| crystal | space group | case | functional | remark | result |
|---|---|---|---|---|---|
| Si-I | - | nitrogen interstitial, charge 0, Cs symmetry, local vibrational mode: the 2nd highest of 4 | DFT-r2SCAN | - | isotope shift of the harmonic wavenumber (¹⁵N in place of ¹⁴N at the defect's N) -19.0 cm-1 |
| alpha-quartz SiO2 | - | gallium on the silicon site neighboring a hydrogen interstitial, charge 0, C1 symmetry, local vibrational mode: the only one, mainly a stretch of O-H | DFT-r2SCAN | - | isotope shift of the harmonic wavenumber (D in place of the defect's H) -958.0 cm-1; harmonic H/D wavenumber ratio (D in place of the defect's H) 1.373; isotope shift of the harmonic wavenumber (¹⁸O in place of ¹⁶O at an O 0.98 Å from the defect's H) -11.5 cm-1 |
| monoclinic HfO2 | No. 14 | silicon on the hafnium site neighboring zirconium on the hafnium site, charge 0, C1 symmetry, local vibrational mode: the highest of 2, mainly a stretch of O-Si | DFT-r2SCAN | its lab check passed, but had no case like this; the structure may be metastable in r2SCAN | isotope shift of the harmonic wavenumber (³⁰Si in place of ²⁸Si at the defect's Si) -5.2 cm-1; isotope shift of the harmonic wavenumber (¹⁸O in place of ¹⁶O at an O 1.64 Å from the defect's Si) -38.7 cm-1 |
| 4H-SiC | No. 186 | carbon-on-silicon antisite neighboring an oxygen interstitial, 4H polytype, charge 0, C1 symmetry, local vibrational mode: the 6th highest of 6, in a phonon gap | DFT-r2SCAN | its lab check passed, but had no case like this | isotope shift of the harmonic wavenumber (¹³C in place of ¹²C at the defect's C) -2.4 cm-1 |
| monoclinic ZrO2 | P21/c | interstitial C, charge +4, C1 symmetry, local vibrational mode: the 4th highest of 4 | DFT-r2SCAN | its lab check passed, but had no case like this; the structure may be metastable in r2SCAN; may lie within the host's longitudinal optical band | isotope shift of the harmonic wavenumber (¹³C in place of ¹²C at the defect's C) -22.6 cm-1 |
| beta-Si3N4 | No. 176 | oxygen interstitial neighboring an oxygen interstitial, charge 0, C1 symmetry, local vibrational mode: the highest of 2 found about its light atoms, mainly a stretch of N-N | DFT-r2SCAN | further local modes may be missing | isotope shift of the harmonic wavenumber (¹⁵N in place of ¹⁴N at the defect's N) -29.0 cm-1; isotope shift of the harmonic wavenumber (¹⁵N in place of ¹⁴N at an N 1.24 Å from the defect's N) -23.7 cm-1 |
| wurtzite GaN | No. 186 | boron on the gallium site neighboring zinc on the gallium site, charge -1, C1 symmetry, local vibrational mode: the 3rd highest of 8 | DFT-r2SCAN | may lie within the host's longitudinal optical band | isotope shift of the harmonic wavenumber (¹⁰B in place of ¹¹B at the defect's B) 11.2 cm-1 |
| c-In2O3 | - | nitrogen on the oxygen site neighboring an indium-site vacancy, charge +4, C1 symmetry, local vibrational mode: the 4th highest of 6 found about its light atoms | DFT-r2SCAN | its lab check passed, but had no case like this; further local modes may be missing | isotope shift of the harmonic wavenumber (¹⁵N in place of ¹⁴N at the defect's N) -18.3 cm-1 |